MgCd2STe2 (P3m1) was studied in PET-OMat-S (machine-learned potential), where its isotropic shear modulus μ (Hill approximation) equals 12.96 GPa, its VRH-averaged elastic modulus E equals 35.00 GPa, its C11 equals 59.58 GPa, its C12 equals 29.56 GPa, its C13 equals 25.60 GPa and its C33 equals 69.05 GPa.